monoclinic hafnia in P2_1/c, complex of Ta at the Hf position and an interstitial H atom, M_tot = 0 μ_B at q = 0, M_tot = 1 μ_B at q = -1 by HISS (remark: the host also self-traps holes; such values missed their lab check) => emission width at 0 K (hole capture at charge -1) 0.54 eV